Simulation summary

With r²SCAN, we obtain for K2BiWO4(PO4) [No. 73] an average volume of potassium atoms by Bader partitioning of 20.9 Å3, an average volume of bismuth atoms by Bader partitioning of 16.1 Å3, an average volume of tungsten atoms by Bader partitioning of 12.1 Å3, an average volume of phosphorus atoms by Bader partitioning of 2.8 Å3 and an average volume of oxygen atoms by Bader partitioning of 17.7 Å3.

Calculations on CaIr2Al2 [No. 129] with r²SCAN yield an average volume of calcium atoms by Bader partitioning of 13.1 Å3, an average volume of iridium atoms by Bader partitioning of 32.0 Å3 and an average volume of aluminum atoms by Bader partitioning of 6.5 Å3.

Calculations on LaPtCuAl5 [No. 44] with r²SCAN yield an average volume of lanthanum atoms by Bader partitioning of 22.6 Å3, an average volume of platinum atoms by Bader partitioning of 37.2 Å3, an average volume of copper atoms by Bader partitioning of 26.0 Å3 and an average volume of aluminum atoms by Bader partitioning of 11.8 Å3.

With r²SCAN, we obtain for SrPt2SnSb [No. 11] an average volume of strontium atoms by Bader partitioning of 19.0 Å3, an average volume of platinum atoms by Bader partitioning of 26.1 Å3, an average volume of tin atoms by Bader partitioning of 21.4 Å3 and an average volume of antimony atoms by Bader partitioning of 23.0 Å3.

Calculations on La3Pt4Ge2 [No. 12] with r²SCAN yield an average volume of lanthanum atoms by Bader partitioning of 21.2 Å3, an average volume of platinum atoms by Bader partitioning of 25.8 Å3 and an average volume of germanium atoms by Bader partitioning of 19.7 Å3.

Calculations on Mg5CuAg2 [Pbam] with r²SCAN yield an average volume of magnesium atoms by Bader partitioning of 7.2 Å3, an average volume of copper atoms by Bader partitioning of 33.4 Å3 and an average volume of silver atoms by Bader partitioning of 38.5 Å3.

Calculations on silver gallium diselenide [No. 115] with r2SCAN+rVV10 yield an average volume of silver atoms by Bader partitioning of 23.1 Å3, an average volume of gallium atoms by Bader partitioning of 14.8 Å3 and an average volume of selenium atoms by Bader partitioning of 29.9 Å3.

Calculations on Sc2Mg2Zn15 [R-3m] with r²SCAN yield an average volume of scandium atoms by Bader partitioning of 13.3 Å3, an average volume of magnesium atoms by Bader partitioning of 6.2 Å3 and an average volume of zinc atoms by Bader partitioning of 17.0 Å3.

With r²SCAN, we obtain for MgIrIn2 [No. 63] an average volume of magnesium atoms by Bader partitioning of 7.1 Å3, an average volume of iridium atoms by Bader partitioning of 29.9 Å3 and an average volume of indium atoms by Bader partitioning of 22.1 Å3.

With r²SCAN, we obtain for VAuGa [P4/nmm] an average volume of vanadium atoms by Bader partitioning of 12.2 Å3, an average volume of gold atoms by Bader partitioning of 20.2 Å3 and an average volume of gallium atoms by Bader partitioning of 14.0 Å3.

Calculations on ZnMn2O4 [Fddd] with r2SCAN+U yield an average volume of zinc atoms by Bader partitioning of 10.8 Å3, an average volume of manganese atoms by Bader partitioning of 7.9 Å3 and an average volume of oxygen atoms by Bader partitioning of 12.3 Å3.

Calculations on Mg14NbSn [Amm2] with r²SCAN yield an average volume of magnesium atoms by Bader partitioning of 16.7 Å3, an average volume of niobium atoms by Bader partitioning of 61.7 Å3 and an average volume of tin atoms by Bader partitioning of 45.1 Å3.